Computed values

* β-Si3N4(0001) termination carrying 6.0 NH2 + 6.0 NH per nm², Ru atom (in a molecule with no bond to the surface; bonded to 10 C) of intact adsorbed Ru(EtCp)2, θ = 0.67 nm⁻²: r2SCAN+rVV10 shortest bond length Ru-C 2.17 Å, longest bond length Ru-C 2.19 Å, height above the adsorbate-free surface's top heavy atom 3.7 Å
* Al(C2H5)3 adsorbed on an aluminum-terminated RuAl(100) slab precovered with 5.6 chlorine atoms per nm², supercell area of 1.07 nm²: rev-vdW-DF2 (remark: this method missed its lab check on clean surfaces; the search may have missed a lower arrangement of the layer) adsorption energy (negative if bound) -1.76 eV
* reaction CuI(g) + SiHCl3(g) → Cu(SiCl3)(g) + HI(g): transition-state theory with Eckart tunneling on CCSD(T)//ωB97X-D3(BJ) (remark: not checked against measurements; its basis overbinds saddles with such heavy atoms, so the barrier is probably too low) log10 of the rate constant in cm³ molecule⁻¹ s⁻¹ (100 °C, high-pressure limit) -23.2, log10 of the rate constant in cm³ molecule⁻¹ s⁻¹ (200 °C, high-pressure limit) -20.6, log10 of the rate constant in cm³ molecule⁻¹ s⁻¹ (300 °C, high-pressure limit) -19.1, log10 of the rate constant in cm³ molecule⁻¹ s⁻¹ (400 °C, high-pressure limit) -18.2
* otherwise bare GaP(110) surface, reaction AsH2* → AsH* + H* (decomposition of an adsorbed fragment; the group's H moves to a surface P atom that is three or more bonds from its site, and its As atom bonds to a surface P atom that is three or more bonds from its site) at two bonded surface atoms (Ga-AsH2 and P-H), cell area 1.25 nm²: r2SCAN+rVV10 (remark: the saddle may be that of another motion; so low a frequency is only rough) lower bound on the transition state's imaginary frequency 115 cm-1
* glassy LaAlO3, reaction Al-O + CH3OH → Al-OCH3 + H-O of one molecule with one Al-O bond, at one 1.72 Å bond of the attacked AlO4 unit, selected for low transition-state energy, the leaving O bound to 1 Al and 2 La at 103° and 143° from the bond: transition-state theory on r2SCAN+rVV10 (remark: not checked against measurements; a learned potential made the glass; other bonds change too; may be several orders of magnitude too high; the search is unsure in glasses with a metal; includes the molecule's move from another atom, where it may react more easily; rough, as the saddle's unstable mode wasn't resolved; the attacked bond doesn't fully break; a higher saddle may lie on the way; no tunnelling or back reaction) log10 of the rate constant in s⁻¹ (once the molecule is beside the bond, 25 °C) 4.5
* the gas-phase ion-pair formation e⁻ + Se(NEt2)(OH) → Se(OH)⁻ + NEt2⁺ (rearranged) + e⁻: ωB97M-V//ωB97X-D3(BJ) (remark: not checked against measurements) thermochemical threshold energy at 0 K 5.56 eV
* monoclinic hafnium oxide, Sr-on-Hf substitution next to interstitial H, charge 0, spin 1/2, about C1 symmetry, nucleus: Hf with 7 O at 2.02 to 2.44 Å, 2.03 Å from the atom with the most spin: PBEsol on HSE06 geometries (remark: this charge is never the stable one; the isotropic part lacks core polarization) isotropic ¹⁷⁷Hf hyperfine coupling a -16.8 MHz, axial ¹⁷⁷Hf hyperfine coupling b (A∥ = a + 2b) -0.71 MHz
* H-containing amorphous SiBCN (8 at.% H, simulated as Si28B24N54C8H10), reaction B-N + CH3OH → B-OCH3 + H-N of one molecule with one B-N bond, representative site, bond length 1.44 Å, first shell of attacked B: 2 N + 1 C, first shell of leaving N: 2 B + 1 Si at 117° and 121° to the bond: rev-vdW-DF2 on r2SCAN+rVV10 geometries (remark: not checked against measurements; the glass is a bond-switching model; other bonds change too; this glass's gap and easiest reactions may be those of defects; counted from a lower form of the glass) energy of the molecule beside the bond before it reacts (relative to the free gas and the empty glass) -0.55 eV
* perovskite BaTiO3 with 1 Ti replaced by In and 1 O by F in a supercell of 8 formula units, zero-stress geometry in P1, lowest-energy atomic arrangement found, axes chosen so that apc ≤ bpc ≤ cpc: DFT (PBEsol) (remark: the same calculation in r2SCAN+rVV10 missed its lab check; the cell is polar, so this may be a frozen ferroelectric's response) soft-mode frequency along a 209 cm-1, soft-mode frequency along b 156 cm-1, soft-mode frequency along c 152 cm-1, soft-mode share of the ionic permittivity along a 0.48, soft-mode share of the ionic permittivity along b 0.16, soft-mode share of the ionic permittivity along c 0.14
* ScAl (space group Pm-3m), W on Sc's site, rich limits set by the pure elements or spontaneous vacancies, ignoring other compounds: optB86b-vdW on r2SCAN geometries (remark: not checked against measurements) solution energy (Sc-rich, W from bulk W) 2.31 eV, solution energy (Al-rich, W from bulk W) 1.36 eV
* hexagonal ruthenium (space group P63/mmc, No. 194), F-S pair, with F off-centre on a vacant Ru site and S on the Ru site,, 96-atom host supercell: PBEsol on rescaled r2SCAN geometries (remark: not checked against measurements; may include binding to the vacancy beside F; the two sharing one site, which wasn't tried, may be lower; the interaction reaches far, so further shells and periodic images may matter; only an order of magnitude, with no vibrational entropy) log10 of the equilibrium pairing constant (the pairs' concentration over the product of the lone atoms', all per host atom, in dilute solution at 100 °C) 18.3, log10 of the equilibrium pairing constant (the pairs' concentration over the product of the lone atoms', all per host atom, in dilute solution at 400 °C) 10.2
* rutile germanium dioxide, Ag-on-Ge substitution, total spin moment of 1 μB in the 0 charge state and 2 μB in the -1 charge state: DD-r2SCAN (remark: from an extrapolated curve; such barriers missed their lab check, and real ones can be far lower) classical capture barrier from the configuration-coordinate curves (hole capture at charge -1) 0.23 eV